DFT results

- HgRuP2 in R3m, at 3 GPa: revPBE density of states within about 0.2 eV of the Fermi level 0.742 states/eV per atom, mean Fermi velocity 3.964 10⁵ m/s
- monoclinic intermetallic Ag5CuSn2 in Pm, under biaxial strain of +2.4% in the (001) plane: r²SCAN+SOC density of states within about 0.2 eV of the Fermi level 0.275 states/eV per atom
- orthorhombic intermetallic TiCoCuAl in Pmmm: LAK density of states within about 0.2 eV of the Fermi level 0.700 states/eV per atom, mean Fermi velocity 3.350 10⁵ m/s
- monoclinic NbAs2 (niobium arsenide) in C2/m, under +4.5% shear between [010] and [100]: vdW-DF-C09 density of states within about 0.2 eV of the Fermi level 0.093 states/eV per atom
- YCl, sheet: PBE+SOC density of states within about 0.2 eV of the Fermi level 1.567 states/eV per atom
- hexagonal TaP (tantalum phosphide) in P-6m2: WC density of states within about 0.2 eV of the Fermi level 0.148 states/eV per atom
- bcc Mo, under 3 GPa pressure: rev-vdW-DF2 density of states within about 0.2 eV of the Fermi level 0.635 states/eV per atom, mean Fermi velocity 8.076 10⁵ m/s
- L12 FePd3 in Pm-3m: DFT (PBE) density of states within about 0.2 eV of the Fermi level 0.915 states/eV per atom, mean Fermi velocity 2.941 10⁵ m/s, spin polarisation near the Fermi level -50.33 %, largest spin moment on one atom 3.292 μB, Drude plasma energy (mean over directions) 5.387 eV, resistivity times mean free path, ρλ (mean over directions) 12.36 10⁻¹⁶ Ω m² [observed: ordered moment 2.73 μB (Cu3Au type, for Fe, 300 K, neutron diffraction and magnetization)]
- CuPt-ordered InGaSb2: DFT (PBEsol) density of states within about 0.2 eV of the Fermi level 0.027 states/eV per atom, energy relative to the P3m1 structure -1.99 meV/atom
- hexagonal Be2Hf2AlSb (beryllium hafnium aluminum antimonide) in P-6m2, under biaxial strain of +1.6% in the (0001) plane: rVV10 density of states within about 0.2 eV of the Fermi level 0.196 states/eV per atom
- CuAu-I-type PtMn: DFT (PBEsol) (remark: not the ground state) density of states within about 0.2 eV of the Fermi level 0.618 states/eV per atom, mean Fermi velocity 4.816 10⁵ m/s, spin polarisation near the Fermi level -5.99 %, largest spin moment on one atom 3.625 μB [observed: ordered moment 4.3 μB (tetragonal, for Mn, 290 K)]
- hcp Cd: DFT (PBEsol) density of states within about 0.2 eV of the Fermi level 0.219 states/eV per atom, mean Fermi velocity 13.81 10⁵ m/s, Drude plasma energy (mean over directions) 8.023 eV, Drude plasma energy (in the basal plane) 7.688 eV, Drude plasma energy (along c) 8.653 eV, resistivity times mean free path, ρλ (mean over directions) 11.94 10⁻¹⁶ Ω m²
- L12 MnPt3 in Pm-3m: DFT (PBEsol) density of states within about 0.2 eV of the Fermi level 0.812 states/eV per atom, mean Fermi velocity 4.068 10⁵ m/s, spin polarisation near the Fermi level 29.26 %, largest spin moment on one atom 3.686 μB [observed: ordered moment 3.64 μB (Cu3Au type, for Mn, ordered state)]
- trigonal AsSbNP in P3m1, keeping the InSbNP lattice: WC density of states within about 0.2 eV of the Fermi level 0.331 states/eV per atom, mean Fermi velocity 4.687 10⁵ m/s
- monoclinic LiO8 (lithium oxide) in C2/m, under biaxial strain of +2% in the (001) plane: rev-vdW-DF2 density of states within about 0.2 eV of the Fermi level 0.407 states/eV per atom, energy relative to the unstrained cell 2.583 meV/atom, mean in-plane stress, positive in tension 1.793 GPa
- beta-NiAs2, +3.6% [010] uniaxial strain: DFT (PBEsol) density of states within about 0.2 eV of the Fermi level 0.423 states/eV per atom, energy relative to the unstrained cell 13.66 meV/atom, uniaxial stress, positive in tension 7.410 GPa
- tetragonal Sr2LaBiO6 (strontium lanthanum bismuth oxide) in P4/mmm: DFT (PBE) (remark: doubtful) density of states within about 0.2 eV of the Fermi level 0.260 states/eV per atom
- trigonal Nb2C (niobium carbide) in P-3m1, +1.5% axial strain along [11-20] at fixed cross-section: DFT (PBE) density of states within about 0.2 eV of the Fermi level 0.470 states/eV per atom, energy relative to the unstrained cell 3.433 meV/atom, uniaxial stress, positive in tension 5.813 GPa
- orthorhombic intermetallic AuCuSn2 in Pmma, +1.5% [010] uniaxial strain: DFT (PBE) density of states within about 0.2 eV of the Fermi level 0.367 states/eV per atom, energy relative to the unstrained cell 0.808 meV/atom, uniaxial stress, positive in tension 0.594 GPa
- monoclinic BaZrAl4Ge4 (barium zirconium aluminum germanide) in P2/m, under biaxial strain of -0.5% in the (001) plane: DFT (PBEsol) density of states within about 0.2 eV of the Fermi level 0.424 states/eV per atom
- rhombohedral TaSTe in R3m, keeping the ReSTe lattice: r²SCAN+D3(BJ) density of states within about 0.2 eV of the Fermi level 1.474 states/eV per atom, mean Fermi velocity 1.702 10⁵ m/s
- orthorhombic ZrTiGe2 (zirconium titanium germanide) in Amm2, (001) in-plane biaxial strain of +2%, no out-of-plane cell relaxation: RPBE density of states within about 0.2 eV of the Fermi level 0.439 states/eV per atom
- monoclinic HfZr2TiN4 (hafnium zirconium titanium nitride) in C2/m, -1% [001] uniaxial strain: vdW-DF-cx density of states within about 0.2 eV of the Fermi level 0.366 states/eV per atom
- AuGaSSe in Cm, -0.5% biaxial strain in the (001) plane: r²SCAN+D3(BJ) (remark: doubtful) density of states within about 0.2 eV of the Fermi level 0.088 states/eV per atom